Computed values

When the (110) facet of Heusler Co<sub>2</sub>MnSb (space group Fm-3m) (4.2 Å thick film) is calculated with DFT-PBEsol, the electronic density of states near the Fermi level (within about 0.2 eV) is 1.113 states/eV per atom, the electron spin polarization in an energy window around E<sub>F</sub> is -0.05 % and the maximum spin magnetic moment on a single atom is 3.404 μ_B.
We ran DFT (r2SCAN) on the (110) facet of Fe<sub>2</sub>MnNi<sub>3</sub> (space group Pmmm) (4.0 Å thick film) and found that its electronic density of states near the Fermi level (within about 0.2 eV) is 0.706 states/eV per atom, its electron spin polarization in an energy window around E<sub>F</sub> is -54.26 % and its maximum spin magnetic moment on a single atom is 3.838 μ_B.
When the (010) facet of Co<sub>4</sub>HfSi<sub>4</sub>Zr (space group C2/m) (3.7 Å thick film) is calculated with DFT (r2SCAN), the electronic density of states near the Fermi level (within about 0.2 eV) is 0.763 states/eV per atom.
We ran DFT-PBEsol on MnCoPtNi (space group Pmm2) and found that its electronic density of states near the Fermi level (within about 0.2 eV) is 1.129 states/eV per atom, its mean Fermi velocity ⟨v<sub>F</sub>⟩ is 2.309 10⁵ m/s, its electron spin polarization in an energy window around E<sub>F</sub> is -13.64 % and its maximum spin magnetic moment on a single atom is 3.096 μ_B.
We ran DFT (r2SCAN) on the (100) facet of lanthanum monosilicide (space group Cmcm) (9.2 Å thick film) and found that its electronic density of states near the Fermi level (within about 0.2 eV) is 0.789 states/eV per atom.
When the (100) facet of Al<sub>2</sub>In<sub>2</sub>Sr (space group Imm2) (9.4 Å thick film) is calculated with r2SCAN+rVV10, the electronic density of states near the Fermi level (within about 0.2 eV) is 0.453 states/eV per atom.
We ran PW91 on the (11-20) facet of AsFe<sub>2</sub>Ni<sub>2</sub>P (space group R-3m) (3.7 Å thick film) and found that its electronic density of states near the Fermi level (within about 0.2 eV) is 0.567 states/eV per atom, its electron spin polarization in an energy window around E<sub>F</sub> is -33.33 % and its maximum spin magnetic moment on a single atom is 2.322 μ_B.
When the (110) facet of CrHfN<sub>3</sub>Ti (space group I4mm) (8.6 Å thick film) is calculated with DFT (LDA), the electronic density of states near the Fermi level (within about 0.2 eV) is 0.270 states/eV per atom, the electron spin polarization in an energy window around E<sub>F</sub> is -16.89 % and the maximum spin magnetic moment on a single atom is 3.027 μ_B.